Simulation summary

r²SCAN predicts that Sr2Ti7O16 [R-3] has a mean Bader effective charge Q_B of Sr of 1.60 e, a mean Bader effective charge Q_B of Ti of 2.35 e and a mean Bader effective charge Q_B of O of -1.23 e.

GW (G0W0@r²SCAN) predicts that AgAlGeS4 [I-4] has a theoretical E_g^dir of 3.97 eV, a Z(VBM) of 0.77, a QP renormalization factor Z_CBM of 0.80, a theoretical E_gap with SO coupling of 3.67 eV and a theoretical spin-orbit-corrected direct band-gap energy of 3.96 eV.

r²SCAN predicts that ordered Hf0.5Zr0.5Si [Amm2, orthorhombic] has a ρλ along the worst axis of 26.2 ×10⁻¹⁶ Ω m².

r²SCAN gives Y4Fe4Co12B3C [P-6m2, hexagonal] a B 2p PDOS per atom integrated over occupied states of 2.8, an occupied B 2p band centre relative to E_F of -4.15 eV, a C 2p PDOS per atom integrated over occupied states of 3.5 and an occupied C 2p band centre relative to E_F of -5.22 eV.